Computed values

monoclinic hafnium(IV) oxide [No. 14], W_Hf-Mg_Hf, minimum-energy configuration at every charge state / HSE06 (remark: the supercell may bias an open shell's anisotropy; not checked against measurements) / change in formation energy per unit tensile biaxial strain in the (001) plane for charge state -1 with the Fermi level at the valence band maximum: 75 meV/% / strain coefficient of the formation energy for uniaxial stress along [100], tension positive, charge state q = -1, E_F = VBM: -8 meV/%
β-gallium sesquioxide [No. 12], Li_Ga-Fe_Ga, minimum-energy configuration at every charge state / HSE06 (remark: the supercell may bias an open shell's anisotropy; not checked against measurements) / change in formation energy per unit tensile biaxial strain in the (001) plane for charge state -2 with the Fermi level at the valence band maximum: -78 meV/% / strain coefficient of the formation energy for uniaxial stress along [100], tension positive, charge state q = -2, E_F = VBM: -18 meV/%
alpha-aluminum(III) oxide [No. 167], Zn_Al-Zn_Al, minimum-energy configuration at every charge state / HSE06 (remark: the supercell may bias an open shell's anisotropy; not checked against measurements) / change in formation energy per unit tensile biaxial strain in the (001) plane for charge state -1 with the Fermi level at the valence band maximum: -361 meV/% / rate of change of the formation energy with uniaxial-stress tensile strain along [100], q = -1, Fermi energy at the valence band edge, lowest value over orientations: -155 meV/% / strain coefficient of the formation energy (tension positive) for uniaxial loading along [100] with free lateral relaxation, most positive over orientations, charge -1, Fermi level at E_V: -110 meV/%
α-quartz silicon(IV) oxide [No. 154], S_O-B_Si, minimum-energy configuration at every charge state / DD-r2SCAN (remark: the supercell may bias an open shell's anisotropy; not checked against measurements) / dE_f/dε for biaxial strain in the (001) plane, tension positive, q = 0: -70 meV/% / dE_f/dε for uniaxial stress ∥ [100] (ε > 0 in tension, q = 0, min. over orientations): -84 meV/% / strain derivative of the defect formation energy for uniaxial stress along [100] (tensile strain positive), charge state 0, maximum over defect orientations: 13 meV/%
monoclinic ZrO2 [P21/c], Nb on Zr's site next to a vacancy of O, in its lowest form at each charge / DD-r2SCAN (remark: the supercell may bias an open shell's anisotropy; not checked against measurements) / change in formation energy per unit tensile biaxial strain in the (001) plane for charge state -1 with the Fermi level at the valence band maximum: -37 meV/% / strain coefficient of the formation energy for uniaxial stress along [100], tension positive, charge state q = -1, E_F = VBM: -46 meV/%
HfZrO4 [Pc], N on O's site next to N on O's site, an ordered alloy, in its lowest form at each charge / r2SCAN (remark: the supercell may bias an open shell's anisotropy; not checked against measurements) / change in formation energy per unit tensile biaxial strain in the (001) plane for charge state +3 with the Fermi level at the valence band maximum: -255 meV/% / strain coefficient of the formation energy for uniaxial stress along [100], tension positive, charge state q = +3, E_F = VBM: -138 meV/%